First-principles data

1. monoclinic HfO2, hydrogen–nitrogen complex (H_i–N_O), at the O site with 3 Hf neighbors (average distance 2.08 Å), spin moment 1 μB in the +3 charge state and 0 μB in the +2 charge state, with the +2 charge state in a metastable structure: HSE (remark: one charge is never the lowest (negative U); it has rearranged away from the named sites; the pair isn't bound at some charges; the host also self-traps holes; such barriers missed their lab check, and real ones can be far lower) Marcus capture barrier (hole capture at charge +2) 0.03 eV